DFT results

- elementary step HCOOH(ad) → CHOH(ad) + O(ad) on acac-modified Ir(111) (ligand density 3.1 nm⁻²), 1.61 nm² cell, acac: acetylacetonate: RPBE//rev-vdW-DF2 (remark: not checked against measurements; the layer rearranges into a lower form than its reference; the layer has a lower arrangement that the search missed; the search may have missed a lower arrangement of the layer) reaction energy for separately adsorbed reactants and products 2.29 eV